r2SCAN+rVV10 gives CeTlP<sub>2</sub>Se<sub>6</sub> (space group P2<sub>1</sub>/c) a nearest neighbours (P–Se) of 2.16 Å, a nearest neighbours (Ce–Se) of 3.07 Å and a nearest neighbours (Tl–Se) of 3.28 Å.

r2SCAN+rVV10 predicts that Rb3La3CeS8 (space group R-3m) has a nearest neighbours (Ce–S) of 2.75 Å, a nearest neighbours (La–S) of 2.89 Å and a nearest neighbours (Rb–S) of 3.36 Å.

r2SCAN meta-GGA gives NiCu4Zn5 (space group P4/mmm) a nearest neighbours (Ni–Zn) of 2.47 Å and a nearest neighbours (Cu–Zn) of 2.53 Å.

r2SCAN meta-GGA gives Ni<sub>3</sub>TaTi (space group C2/m) a nearest neighbours (Ti–Ni) of 2.49 Å and a nearest neighbours (Ta–Ni) of 2.52 Å.

r2SCAN meta-GGA predicts that CuMgY (space group Cmcm) has a nearest neighbours (Mg–Mg) of 2.86 Å, a nearest neighbours (Mg–Cu) of 2.87 Å and a nearest neighbours (Y–Cu) of 2.93 Å.

r2SCAN meta-GGA gives PtMg<sub>11</sub>Y (space group C2/m) a nearest neighbours (Mg–Pt) of 2.79 Å, a nearest neighbours (Mg–Mg) of 2.84 Å and a nearest neighbours (Y–Mg) of 3.48 Å.

r2SCAN meta-GGA predicts that Ti2Pt2In (space group P42/mnm) has a nearest neighbours (Ti–Pt) of 2.63 Å and a nearest neighbours (Pt–In) of 2.85 Å.

r2SCAN meta-GGA predicts that HoMoO4Br (space group #2) has a nearest neighbours (Mo–O) of 1.74 Å, a nearest neighbours (Ho–O) of 2.24 Å and a nearest neighbours (Ho–Br) of 2.88 Å.

r2SCAN+rVV10 predicts that Zn<sub>2</sub>La<sub>5</sub>N<sub>2</sub> (space group Ima2) has a nearest neighbours (La–N) of 2.33 Å and a nearest neighbours (La–Zn) of 3.03 Å.

r2SCAN meta-GGA gives HfTi2IrAu2Al3 (space group Amm2) a nearest neighbours (Au–Al) of 2.52 Å, a nearest neighbours (Ir–Al) of 2.55 Å, a nearest neighbours (Ti–Ir) of 2.64 Å and a nearest neighbours (Hf–Ir) of 2.75 Å.

r2SCAN+rVV10 gives Y<sub>3</sub>Na<sub>4</sub>SbTe<sub>8</sub> (space group R-3m) a nearest neighbours (Sb–Te) of 3.07 Å, a nearest neighbours (Y–Te) of 3.09 Å and a nearest neighbours (Na–Te) of 3.21 Å.

r2SCAN meta-GGA gives RhRuNbO6 (space group P-31c) a nearest neighbours (Ru–O) of 1.97 Å, a nearest neighbours (Nb–O) of 1.99 Å and a nearest neighbours (Rh–O) of 2.05 Å.

r2SCAN meta-GGA predicts that InAuY (space group P-62m) has a nearest neighbours (Au–In) of 2.83 Å and a nearest neighbours (Y–Au) of 3.07 Å.

r2SCAN meta-GGA gives Cu<sub>2</sub>Pd<sub>6</sub>Sb (space group C2/m) a nearest neighbours (Pd–Cu) of 2.51 Å and a nearest neighbours (Pd–Sb) of 2.60 Å.

r2SCAN meta-GGA gives GdHTe (space group P-6m2) a nearest neighbours (Gd–H) of 2.33 Å and a nearest neighbours (Gd–Te) of 3.16 Å.

r2SCAN+rVV10 predicts that sodium lead cerium sulfide (NaPb2CeS4) (space group #10) has a nearest neighbours (Ce–S) of 2.83 Å, a nearest neighbours (Na–S) of 2.87 Å and a nearest neighbours (Pb–S) of 2.95 Å.

r2SCAN meta-GGA gives LaYIr2Al (space group Imm2) a nearest neighbours (Ir–Al) of 2.55 Å, a nearest neighbours (La–Ir) of 3.02 Å and a nearest neighbours (Y–Ir) of 3.04 Å.

r2SCAN+U predicts that SnCu<sub>2</sub>AgF<sub>8</sub> (space group C2/m) has a nearest neighbours (Cu–F) of 1.93 Å, a nearest neighbours (Sn–F) of 1.98 Å and a nearest neighbours (Ag–F) of 2.26 Å.

r2SCAN+U gives K2ZnMnCl6 (space group R-3) a nearest neighbours (Zn–Cl) of 2.46 Å, a nearest neighbours (Mn–Cl) of 2.53 Å and a nearest neighbours (K–Cl) of 3.15 Å.

r2SCAN+rVV10 predicts that Zn<sub>2</sub>CdCs<sub>2</sub>S<sub>4</sub> (space group C2/m) has a nearest neighbours (Zn–S) of 2.30 Å, a nearest neighbours (Cd–S) of 2.66 Å and a nearest neighbours (Cs–S) of 3.51 Å.

r2SCAN meta-GGA gives BePd<sub>2</sub> (space group I4/mmm) a nearest neighbours (Pd–Be) of 2.40 Å.

r2SCAN meta-GGA gives Ag<sub>5</sub>TeO<sub>6</sub> (space group C2/m) a nearest neighbours (Te–O) of 1.94 Å and a nearest neighbours (Ag–O) of 2.26 Å.

r2SCAN meta-GGA gives RuCaRa<sub>2</sub>O<sub>6</sub> (space group Fm-3m) a nearest neighbours (Ru–O) of 1.92 Å, a nearest neighbours (Ca–O) of 2.30 Å and a nearest neighbours (Ra–O) of 2.99 Å.

r2SCAN+rVV10 gives Ca4SnBiH (space group Cmcm) a nearest neighbours (Ca–H) of 2.38 Å, a nearest neighbours (Ca–Sn) of 3.18 Å and a nearest neighbours (Ca–Bi) of 3.25 Å.